| crystal | symmetry | functional | V/N [Å^3/atom] |
|---|---|---|---|
| MnO6PbZn2 | R3 | DFT-PBEsol | 10.9 |